crystal, space group, functional, average on-site harmonic force constant for manganese [N/m], average on-site harmonic force constant for tantalum [N/m], average on-site harmonic force constant for oxygen [N/m]
monoclinic Mn₂Ta₂O₇, No. 12, r2SCAN+U, 125, 712, 236